## interstitial hydrogen near the interface between amorphous HfO$_2$ and monolayer MoS$_2$, 4.3 Å from interface 1 in a-HfO$_2$, coordinated by 1 Hf and 1 O in the +1 charge state and by 2 Hf in the -1 charge state
HSE06+D3(BJ) results
remark: one site in one model; its depth differs with its charge
total spin magnetisation in charge state -1: 0.00 Bohr magnetons
shortest bond distance from the H atom, to a neighbouring Hf, charge state -1: 1.888 Å
IAO charge of the H atom, charge state -1: -0.33 e

## O interstitial defect near the interface between SiO$_2$ and the underlying Si$_3$N$_4$, depth of 2.9 Å in amorphous Si$_3$N$_4$ from interface 1, 2 Si neighbor(s) in charge state +1, 2 Si neighbor(s) in charge state -2
HSE06 results
remark: one site in one model
total spin magnetisation in charge state -2: 0.00 Bohr magnetons
shortest bond distance from the O atom, to a neighbouring Si, charge state -2: 1.639 Å
IAO charge of the O atom, charge state -2: -0.91 e

## C_Se + V_Se (same atomic plane) in a free-standing 2H-WSe$_2$ ML
HSE06 results
remark: such sites, shapes and spins missed their lab check
M$_{tot}$ (spin only, q = -1): 1 Bohr magnetons
nearest-neighbor C–W distance in charge state -1: 2.01 Å
Bader charge on C (q = -1): -1.14 e
M$_{tot}$ (spin only, q = -2): 0.0 Bohr magnetons
nearest-neighbor C–W distance in charge state -2: 1.96 Å
Bader charge on C (q = -2): -1.20 e

## O-vacancy defect near the interface of an amorphous HfO$_2$ film on amorphous InGaZn$_4$O$_7$, a-InGaZn$_4$O$_7$ side, 4.0 Å from interface 2, local coordination 1 Ga + 2 Zn
HSE06 results
remark: one site in one model
total spin magnetisation in charge state 0: 0.00 Bohr magnetons
shortest distance between neighboring atoms across the vacancy, Ga-Zn, charge state 0: 2.60 Å

## an O vacancy with added 2 H near the interface of amorphous Al2O3 on amorphous InGaZnO4, 1.2 Å into the amorphous Al2O3 from interface 1
HSE06 results
remark: one site in one model; the passivant doesn't stay bonded at the defect
total spin magnetisation in charge state +4: 0.00 Bohr magnetons

## Mo–Se divacancy in freestanding monolayer 2H-MoSe$_2$
HSE06 results
remark: such sites, shapes and spins missed their lab check
M$_{tot}$ (spin only, q = +1): 1 Bohr magnetons

## regular As-As bond with added F near the interface of Al2O3 on As-terminated In0.5Ga0.5As(001), 1.2 Å beneath the top (001) surface of In$_{0.5}$Ga$_{0.5}$As, As-terminated, in contact with Al$_2$O$_3$, interface 1
HSE06 results
remark: one site in one model; the passivant doesn't stay bonded at the defect
total spin magnetisation in charge state +1: 0.00 Bohr magnetons
shortest bond distance from the F atom, to a neighbouring Al, charge state +1: 1.882 Å
IAO charge of the F atom, charge state +1: -0.54 e

## V_N near the SiO$_2$/GaN(1$\bar{1}$00) interface, d = 6.2 Å from interface 2 into GaN, NN: 4 Ga
HSE06 results
remark: one site in one model
total spin magnetisation in charge state -1: 0.00 Bohr magnetons
minimum gallium–gallium separation across the vacancy in the -1 charge state: 2.65 Å

## an O vacancy with added F near the interface of Si4O5N2 on Si(001), 0.3 Å into the amorphous Si4O5N2 from interface 1
HSE06 results
remark: one site in one model
total spin magnetisation in charge state 0: 1 Bohr magnetons
shortest bond distance from the F atom, to a neighbouring Si, charge state 0: 1.577 Å
IAO charge of the F atom, charge state 0: -0.54 e
largest atomic Hirshfeld spin population, on Si, charge state 0: 0.55 Bohr magnetons

## a Si vacancy near the interface of SiO2 on Si(001) under 1.5% biaxial compression, 2.1 Å into the Si from interface 1, at a site bonded to 4 Si
HSE06 results
remark: one site in one model
total spin magnetisation in charge state +2: 0.00 Bohr magnetons
minimum silicon–silicon separation across the vacancy in the +2 charge state: 2.42 Å

## O vacancy near the amorphous SiO$_2$/amorphous InGaZnO$_4$ interface (model 2), 5.2 Å from interface 1 in a-InGaZnO$_4$, coordinated by 1 Ga, 1 In and 2 Zn
HSE06 results
remark: one site in one model
total spin magnetisation in charge state +1: 1 Bohr magnetons
shortest distance between neighboring atoms across the vacancy, Ga-Zn, charge state +1: 2.70 Å
largest atomic Hirshfeld spin population, on Ga, charge state +1: 0.28 Bohr magnetons

## Ti_Zn + H near the interface of amorphous Al$_2$O$_3$ on amorphous InGaZn$_4$O$_7$, 2.3 Å from interface 1 on the amorphous InGaZn$_4$O$_7$ side
HSE06 results
remark: one site in one model
total spin magnetisation in charge state +3: 0.00 Bohr magnetons

## O vacancy with added F near the interface of amorphous Al2O3 on β-Ga2O3(-201), 1.1 Å from interface 1 on the amorphous Al$_2$O$_3$ side
HSE06 results
remark: one site in one model
total spin magnetisation in charge state +1: 0.00 Bohr magnetons
shortest bond distance from the F atom, to a neighbouring Al, charge state +1: 1.826 Å
IAO charge of the F atom, charge state +1: -0.46 e

## interstitial C defect in the near-interface region of a SiO$_2$/4H-SiC(11$\bar{2}$0) stack, 0.8 Å into the amorphous SiO2 from interface 1, bonded to 1 C + 1 O at charge +2, bonded to 1 C + 1 O + 1 Si at charge 0
HSE06 results
remark: one site in one model
total spin magnetisation in charge state 0: 0.00 Bohr magnetons
shortest bond distance from the C atom, to a neighbouring O, charge state 0: 1.204 Å
IAO charge of the C atom, charge state 0: 0.10 e

## V_O near the Al$_2$O$_3$/Al$_{0.25}$Ga$_{0.75}$N(0001) interface, 3.6 Å deep in a-Al$_2$O$_3$ on Ga-face Al$_{0.25}$Ga$_{0.75}$N (0001), interface 1, 3 Al neighbours
HSE06 results
remark: one site in one model
total spin magnetisation in charge state +2: 0.00 Bohr magnetons
minimum aluminum–aluminum separation across the vacancy in the +2 charge state: 3.53 Å

## missing O atom with F added, near the boundary of amorphous HfO$_2$ on amorphous In$_3$GaZn$_2$O$_8$, 5.1 Å from interface 1 on the amorphous HfO$_2$ side
HSE06 results
remark: one site in one model
total spin magnetisation in charge state +1: 0.00 Bohr magnetons
shortest bond distance from the F atom, to a neighbouring Hf, charge state +1: 2.028 Å
IAO charge of the F atom, charge state +1: -0.46 e